First-principles data

Crystal & Case & Theory & Remark & Emission width at 0 K (hole capture at charge -1) [eV] \\
\hline
baddeleyite-type hafnia & $\mathrm{Co_{i}}$, spin-polarized, total moment 1 μB at charge state 0 and 0 μB at charge state -1 & r²SCAN & the host also self-traps holes; such values missed their lab check & 0.46 \\